## La2Rh4NiPtB2 [I4/mmm]
HSE06 hybrid DFT results
remark: without LO-TO splitting
highest zone-center phonon frequency: 607 cm⁻¹